DFT results

rhombohedral MgGeTi2O6 (No. 146)
functional: HSE
calculated smallest direct gap: 3.034 eV

delta-H$_3$AlO$_3$
functional: GGA-PBE
remark: doubtful
hole mass (harmonic mean over directions): 2.598 m_e

Sn$_5$Ge$_3$C$_4$ (#156)
functional: GGA-PBEsol
calculated band gap: 0.00 eV

Nb$_2$S$_5$ (#139)
functional: GGA-PBE
formation energy: -0.54 eV/atom

8H-SiC, -1.5% axial strain in the [0001] direction
functional: r2SCAN+D3(BJ)
hole mass (harmonic mean over directions): 0.501 m_e
energy relative to the unstrained cell: 4.224 meV/atom
uniaxial stress, positive in tension: -8.880 GPa
measured: unstrained SiC (6H, P63mc): hole mass = 1 m_e (single overall value)

AlScO$_3$ (#155), uniaxial ε_[0001] = +2%, ε$_⊥$ = 0
functional: vdW-DF
electron effective mass: 1.97 m_e

In$_2$Ba (#129), -4.5% axial strain in the [110] direction
functional: r²SCAN
remark: without LO-TO splitting
highest zone-center phonon: 137 cm-1

AgCuCrF6 (P42nm)
functional: PBE+U
formation energy: -2.19 eV/atom